Computed values

1. (100) NiMg$_{2}$La surface [Cmcm], spin-unpolarized: r2SCAN+rVV10 WF 3.22 eV